{"formula": "BaMg2Zn2", "sg": "Cmmm", "xc": "DFT-LDA", "remark": "doubtful: it includes the strain energy of another functional's geometry", "enthalpy of formation [eV/atom]": 0.0}
{"formula": "Co7Ga", "sg": "Fm-3m", "xc": "r2SCAN meta-GGA", "enthalpy of formation [eV/atom]": 0.0}
{"formula": "SrGdAu2Ga2", "sg": "P-3m1", "xc": "MACE-MPA-0 (machine-learned potential)", "enthalpy of formation [eV/atom]": -0.7}
{"formula": "GaGeSb", "sg": "R-3m", "xc": "optPBE-vdW", "enthalpy of formation [eV/atom]": 0.0}